Formula & Symmetry & Method & Remark & a-axis phonon-limited resistivity at 673 K [micro-ohm cm] & ρ_c(673 K), phonon-limited [micro-ohm cm] & Directionally averaged electron-phonon resistivity at 673 K [micro-ohm cm] \\
\hline
α-WB & I41/amd & r2SCAN with spin–orbit coupling + Boltzmann transport & the same calculation in r2SCAN missed its lab check & 36.6 & 53.5 & 40.9 \\